Simulation summary

Calculations on the dissociation of adsorbed COOH into adsorbed CO$_{2}$ and H on Mo(321) with r2SCAN+rVV10//rev-vdW-DF2 (remark: the same calculation in rev-vdW-DF2 missed its lab check) yield an E$_{TS}$ − E$_{IS}$, with the adsorbed reactant as initial state of 0.66 eV.
With rev-vdW-DF2, we obtain for the dissociation step *CCHC(C)CHCHCC → *CCHCHC(C)CHC + *C on the (0001) facet of Ru (remark: this method missed its lab check) an E$_{TS}$ − E$_{IS}$, with the adsorbed reactant as initial state of 0.99 eV.